Computed values

## the gas-phase ligand exchange InF3 + SiH2I2 → InF2I + SiH2FI
ωB97X-D3(BJ) results
distance between the newly bonded In and I atoms in the first product: 2.56 Å
In–I Mayer bond order in the first product (new bond): 1.17
Hirshfeld charge q(In) in the first product: 0.76 e
new Si–F bond length in the second product: 1.60 Å
Mayer bond order of the new Si-F bond in the second product: 1.11
Hirshfeld charge on Si in the second product: 0.39 e